Simulation summary

At the r2SCAN level, Na incorporated on the Au sublattice (next to 10 Au and 2 Sn) in ζ′-Au<sub>5</sub>Sn (1 of 20 replaced) shows a lattice constant a of 5.164 Å, a lattice constant c of 14.41 Å, a mean distance from the doped site to its 12 nearest neighbours of 2.976 Å and a change in volume per atom of 0.429 %.
At the HISS+SOC level, AuK<sub>5</sub>P<sub>2</sub> (11-20) (space group R-3m, No. 166) (5.6-Å-thick slab) shows an ionization energy of 1.69 eV.
According to HSE06, neutral Cr on the Nb site in CCrNNb (space group R3m, No. 160) (28-atom supercell, elemental reference states) (remark: doubtful: it includes the strain energy of another functional's geometry) has a formation energy of 1.21 eV.
At the HSE12s level, AgCu<sub>4</sub> (100) (space group P4/nmm, No. 129) (10.8-Å-thick slab) shows a theoretical band gap of 0.00 eV.
At the r2SCAN level, Cd incorporated on the Mg sublattice in Al<sub>2</sub>MgO<sub>4</sub> (space group Cmcm, No. 63) (1 of 6 replaced) shows a theoretical widest gap near the Fermi level of 5.276 eV and a theoretical gap between filled and empty levels of 5.276 eV.
At the HSE06 level, CdCl<sub>2</sub>O<sub>2</sub>PbSr (space group Cm, No. 8) shows a lattice constant a of 12.28 Å, a lattice constant b of 3.904 Å and a lattice constant c of 7.535 Å.
At the r2SCAN level, a neutral Pd vacancy (site 1 of 3) in Sr2MgPd4Sb3 (space group P-4m2) (30-atom cell, from the pure elements) shows a formation energy of 1.12 eV.
At the HSE06 level, Al incorporated on the B sublattice in B<sub>2</sub>Ba<sub>4</sub>N<sub>4</sub>O (space group Cmce, No. 64) (1 of 8 replaced) shows a theoretical widest gap near the Fermi level of 3.192 eV and a theoretical gap between filled and empty levels of 3.192 eV.
At the PBEsol level, a neutral Ni vacancy in MgHfNi4 (space group F-43m) (24-atom cell) shows a density of states within about 0.4 eV of the Fermi level of 0.772 states/eV per atom.
According to LDA, As incorporated on the Se sublattice (site 3 of 3) in Li<sub>2</sub>SSe<sub>3</sub>Ta<sub>2</sub> (space group P3m1, No. 156) (1 of 12 replaced) (remark: doubtful: it includes the strain energy of another functional's geometry) has a substitution energy of 1.18 eV.
At the HSE06 level, LuMg<sub>3</sub>N<sub>3</sub>O<sub>3</sub>Sc<sub>2</sub> (space group C2/m, No. 12) shows a mean distance from Sc to its 6 nearest neighbours of 2.207 Å and a mean distance from Lu to its 6 nearest neighbours of 2.256 Å.
According to r2SCAN+SOC, Ag substituting for Ir in TiIr2Al (space group I4/mmm) (1 in 16) has a substitution energy of 2.48 eV.
At the PBEsol level, neutral interstitial Au in Au<sub>4</sub>Ca<sub>3</sub>In<sub>2</sub>Zn<sub>2</sub> (space group P-3m1, No. 164) (33-atom supercell) shows a largest shift of a host atom of 0.089 Å.
At the r2SCAN level, neutral N at an interstitial site in AuCaCu<sub>4</sub> (space group F-43m, No. 216) (24-atom supercell, elemental reference states) shows a formation energy of 1.19 eV.
According to PBEsol+D3(BJ), the (10-10) surface of SnAs (space group P63/mmc) (13.7 Å film) has a density of states within about 0.2 eV of the Fermi level of 0.343 states/eV per atom.
At the HSE06 level, Co<sub>3</sub>Mn<sub>3</sub>Si<sub>2</sub> (11-20) (space group R3m, No. 160) (5.9-Å-thick slab) shows a density of states within about 0.2 eV of the Fermi level of 0.146 states/eV per atom, a spin polarisation near the Fermi level of 86.93 % and a largest spin moment on one atom of 4.131 μB.
At the PET-OMat-S (machine-learned potential) level, CoCu<sub>3</sub>Ni (space group Cm, No. 8) shows a shear modulus (Hill average) of 64.64 GPa, a Young's modulus (Hill average) of 171.5 GPa, a highest zone-centre vibration of the computed cell of 254.1 cm⁻¹, a Poisson's ratio (Hill average) of 0.326, a longitudinal speed of sound in a polycrystal of 5.283 km/s and a transverse speed of sound in a polycrystal of 2.682 km/s.
At the r2SCAN level, a (100) film of Ta3W2Mo (about 8 Å thick (on the ordered crystal's own axes), with Ru for the outermost W) shows a density of states within about 0.2 eV of the Fermi level of 0.896 states/eV per atom.
At the PBEsol level, CaGaZn<sub>3</sub> (100) (space group I4mm, No. 107) (8.3-Å-thick slab) shows a surface energy of 1.04 J/m2.
At the HSE06 level, Pb<sub>2</sub>S<sub>2</sub>SnTe (11-20) (space group P-3m1, No. 164) (8.5-Å-thick slab) shows a theoretical band gap of 1.59 eV.
According to PBEsol, the (100) surface of SrTiNiAs2 (space group I-4m2) (5.9 Å film) has a net magnetic moment of 0.11 μB/atom.
According to r2SCAN, Lu<sub>3</sub>NiPb<sub>3</sub>Pd<sub>2</sub> (space group P-6, No. 174) has a volume of 21.2 Å³/atom.
At the r2SCAN level, O<sub>6</sub>PtSrTe (11-20) (space group P312, No. 149) (5.2-Å-thick slab) shows a surface energy of 1.40 J/m2.
At the AM05 level, a neutral vacant Ti site (site 1 of 2) in NbPt<sub>12</sub>Ti<sub>3</sub> (space group P4/mmm, No. 123) (32-atom supercell) shows a density of states within about 0.4 eV of the Fermi level of 0.533 states/eV per atom.